{"formula": "Cd3 Se4 Sn3 Te2", "sg": "No. 12", "xc": "PET-OMAD-S (machine-learned potential)", "frequency of the lowest Γ-point optical mode (negative values denote imaginary frequencies) [cm^-1]": -26.97}
{"formula": "Bi1 Cd2 O6 Sb1", "sg": "No. 148", "xc": "MACE-MPA-0 (machine-learned potential)", "frequency of the lowest Γ-point optical mode (negative values denote imaginary frequencies) [cm^-1]": 40.10}
{"formula": "LuB₁₂ (lutetium dodecaboride)", "sg": "No. 225", "xc": "PET-OMat-S (machine-learned potential)", "frequency of the lowest Γ-point optical mode (negative values denote imaginary frequencies) [cm^-1]": 133.5}
{"formula": "Ge5 S3 Se2", "sg": "No. 71", "xc": "PET-MAD-S 1.6 (machine-learned potential)", "frequency of the lowest Γ-point optical mode (negative values denote imaginary frequencies) [cm^-1]": -148.4}